r²SCAN+rVV10 run on CuTi₂SbO₆ in P-1 finished: formation energy = -2.40 eV per atom